Computed values

* Hf-Pd-In compound Hf2PdIn [P4/mmm, No. 123], on the lattice of Hf2CuIn: HISS density of states within about 0.2 eV of the Fermi level 0.763 states/eV per atom, mean Fermi velocity 3.972 10⁵ m/s
* palladium platinum bromide PdPtBr6 [R-3, No. 148]: DFT (PBEsol) density of states within about 0.2 eV of the Fermi level 0.719 states/eV per atom, shear modulus (Hill average) 10.88 GPa, Young's modulus (Hill average) 29.85 GPa, elastic constant C11 50.28 GPa, elastic constant C12 24.11 GPa, elastic constant C13 34.10 GPa
* Cd5Ag [P4/mmm]: SCAN density of states within about 0.2 eV of the Fermi level 0.370 states/eV per atom
* lanthanum scandium germanide LaScGe2 [Amm2, No. 38]: r2SCAN meta-GGA density of states within about 0.2 eV of the Fermi level 0.697 states/eV per atom, mean Fermi velocity 3.036 10⁵ m/s, Drude plasma energy (mean over directions) 2.979 eV, resistivity times mean free path, ρλ (mean over directions) 20.22 10⁻¹⁶ Ω m²
* Pd-Au-Zn compound PdAu2Zn2 [R-3m, No. 166], at 4.5 GPa: HSE06 hybrid DFT density of states within about 0.2 eV of the Fermi level 0.186 states/eV per atom
* Zr2HfN [P63/mmc], on the lattice of Zr2TiN: MS-PBEl density of states within about 0.2 eV of the Fermi level 0.825 states/eV per atom
* Ru-Al compound RuAl7 [P2/m, No. 10]: r2SCAN meta-GGA density of states within about 0.2 eV of the Fermi level 0.365 states/eV per atom
* HfPd6Zn [P4/mmm]: r²SCAN+D3(BJ)-ATM density of states within about 0.2 eV of the Fermi level 0.731 states/eV per atom
* La-Y-Rh-Ni compound LaYRhNi [Amm2, No. 38]: HISS density of states within about 0.2 eV of the Fermi level 0.540 states/eV per atom, mean Fermi velocity 4.695 10⁵ m/s
* TaRh3 [P63/mmc]: optB86b-vdW density of states within about 0.2 eV of the Fermi level 0.677 states/eV per atom
* lanthanum bismuth antimonide La2BiSb [P4/mmm, No. 123]: HSE06 hybrid DFT density of states within about 0.2 eV of the Fermi level 0.071 states/eV per atom, shear modulus (Hill average) 32.12 GPa, Young's modulus (Hill average) 80.40 GPa, elastic constant C11 94.39 GPa, elastic constant C12 51.93 GPa, elastic constant C13 15.36 GPa
* tungsten zirconium oxide WZrO4 [Imm2, No. 44], on the lattice of WMoO4: PBEsol+U density of states within about 0.2 eV of the Fermi level 0.267 states/eV per atom